{"formula": "AuZrCl6", "sg": "#2", "case": "-1% isotropic strain within the (010) plane", "xc": "r2SCAN+D3(BJ)", "V/N [Å3/atom]": 25}
{"formula": "Hf3TaN", "sg": "Pm-3m", "xc": "MACE-MPA-0 (machine-learned potential)", "min. optical phonon freq. at Γ (imag. as negative) [1/cm]": 70.70}
{"formula": "In2GeTe", "sg": "#122", "case": "+1.6% isotropic strain within the (001) plane", "xc": "DFT (PBEsol)", "strain energy per atom [meV atom⁻¹]": 2.688, "average of the two in-plane principal stresses (tension taken as positive) [GPa]": 0.811}
{"formula": "CoAsS", "sg": "#31", "case": "under +3.6% shear between [010] and [001]", "xc": "r2SCAN meta-GGA", "min. optical phonon freq. at Γ (imag. as negative) [1/cm]": 161.2}